Calculated properties

compound, symmetry, case, method, remark, result
La3GeSe2, Immm, "neutral La interstitial, 30-atom cell", SOGGA, -, density of states within about 0.4 eV of the Fermi level 0.488 states/eV per atom
AgGePS, "R3m, No. 160", -, hybrid DFT (HSE06), -, theoretical band gap 0.6 eV
Ru4FeGa5 intermetallic, "P4/mmm, No. 123", -, hybrid DFT (HSE06), -, magnetic moment 0.3 μB per atom
Ni2Al5 intermetallic, "C2/c, No. 15", "(001)-oriented surface, 9.9 Å film", HSE03, -, density of states within about 0.2 eV of the Fermi level 0.316 states/eV per atom
Sc10Ge3As3, "P-62m, No. 189", "neutral vacancy on the Sc sublattice (V(Sc)) (next to 3 As, 2 Ge and 10 Sc), 32-atom cell", DFT (r2SCAN), -, mean outward shift of the defect site's first shell of neighbours -0.014 Å; largest shift of a host atom 0.132 Å
Rh4Cu intermetallic, "R-3m, No. 166", "(10-11)-oriented surface, 6.9 Å film", hybrid DFT (HSE06), doubtful: it includes the strain energy of another functional's geometry, surface energy 2.4 J/m²
Ca8Zn6CdIn intermetallic, "Cmmm, No. 65", -, DFT (r2SCAN), -, density of states within about 0.4 eV of the Fermi level 0.604 states/eV per atom; energy of mixing from Ca4Zn3In and Ca4Zn3Cd in the I4/mmm structure 0.368 meV/atom
TiWB2, Pmc21, "(010) surface, 9.0 Å film", DFT (PBEsol), -, work function 4.6 eV
lead cadmium sulfide (Pb2CdS3), "Immm, No. 71", "(001)-oriented surface, 12.1 Å film", DFT-LDA, -, electron affinity 3.6 eV
CaCo2Sn2, I4/mmm, "(101) surface, 3.9 Å film", BEEF-vdW, -, density of states within about 0.2 eV of the Fermi level 1.119 states/eV per atom; spin polarisation near the Fermi level -25.41 %; largest spin moment on one atom 1.229 μB
Ti3Co2Ga3 intermetallic, "P31m, No. 157", "neutral vacancy on the Ga sublattice (V(Ga)), 24-atom cell", vdW-DF2, -, density of states within about 0.4 eV of the Fermi level 0.685 states/eV per atom
InSiS3, -, "neutral antisite Si on the In sublattice (Si(In)) in a sheet, 30-atom cell", DFT (r2SCAN), doubtful, ionization energy 5.0 eV
NaLiMgTe2, Cm, -, MVS, -, hole mass (harmonic mean over directions) 0.773 m_e
Sr2RhZn, R3m, "(11-20) surface, 4.3 Å film", HSE12s, -, theoretical band gap 0.0 eV
TaCoAl2 intermetallic, "P4/mmm, No. 123", "(110)-oriented surface, 12.0 Å film", DFT-LDA, -, density of states within about 0.2 eV of the Fermi level 0.578 states/eV per atom; spin polarisation near the Fermi level -7.19 %; largest spin moment on one atom 0.425 μB
NbW2Mo5 intermetallic, "I4/mmm, No. 139", "neutral antisite Nb on the W sublattice (Nb(W)), 32-atom cell", hybrid DFT (HSE06), -, density of states within about 0.4 eV of the Fermi level 0.386 states/eV per atom